Simulation summary

formula & case & method & remark & E(products) − E(reactants) per pair of charges put on the faces when the bare slab takes up H$_2$O [eV] \\
\hline
unsupported 8-cation-layer (101) slab cleaved from ferroelectric o-ZrO$_2$ (Pca21) & polar c axis, OH⁻ groups added to the positive face and H⁺ ions to the negative face, 2 of each per 37 Å² surface cell & r²SCAN on r²SCAN+rVV10 geometries & not checked against measurements; includes the effect of the field from its faces' net charge; the bare film is only metastable; it may have no barrier to the lower form; only metastable & -2.119 \\